First-principles data

- V-Pt-Zn compound V2Pt3Zn [P4/mmm, no. 123], (101)-oriented surface, film 10.6 angstroms in thickness: SOGGA net magnetization 0.12 Bohr magnetons per atom
- Mg-Pt-Cu compound Mg4Pt5Cu [P4/mmm, no. 123], (101)-oriented surface, film 11.6 angstroms in thickness: r2SCAN+SOC (remark: doubtful) N(E) within ~0.2 eV of EF 0.336 states/eV per atom
- Sc-Rh-Pd-Ga compound Sc4RhPd2Ga [R-3m, no. 166], Al_Ga center, 1 of 4 replaced: HSE N(E) within ~0.4 eV of EF 0.431 states/eV per atom
- C1 N4 V1 W4 [P3m1, no. 156], F_N center (site 4 of 4), 1 of 16 replaced: r²SCAN a-axis lattice constant 2.861 Å, c-axis lattice parameter 14.22 Å, average distance from the dopant site to its 6 nearest neighbors 2.360 Å, ΔV_atom/V_atom 1.678 %
- Cd3 S5 Se3 Zn5 [P1, no. 1], neutral S_Se center (next to 3 Cd and 1 Zn), supercell size: 32 atoms: HSE theoretical width of the largest electronic gap close to EF 2.263 eV, theoretical gap between the highest occupied and lowest unoccupied levels 2.263 eV
- Ba-Sr-Ag-Bi compound BaSrAgBi [F-43m, no. 216], (110)-oriented surface, film 11.5 angstroms in thickness: GGA-PBEsol surface energy 0.51 J m⁻²
- Y3PtPd2Sn3 [P-62m], (10-10) surface, 6.4 Å film: HSE theoretical band gap Eg 0.00 eV
- orthorhombic ZnGeN2 [Pna21], Ag substituting for Zn, 1 in 8: r²SCAN energy of substitution 3.80 eV
- stannite-type Cu2HgSnSe4, Cr_Cu center, 1 of 8 replaced: GGA-PBEsol (remark: doubtful: the moment doesn't fit the electron count, so bands are partly filled on this k-mesh) theoretical gap between the highest occupied and lowest unoccupied levels 0.000 eV
- hafnium titanium molybdenum silicide (HfTiMoSi6) [P2, no. 3]: r²SCAN N(E) within ~0.4 eV of EF 0.269 states/eV per atom
- Sr3IrO6 [C2/m]: HSE mean nearest-neighbour (NN) distance of strontium for a coordination number of 5 2.509 Å
- Cd2 Pb1 S1 Te2 [P3m1, no. 156], (11-20)-oriented surface, film 11.7 angstroms in thickness: sX-LDA theoretical band gap Eg 1.83 eV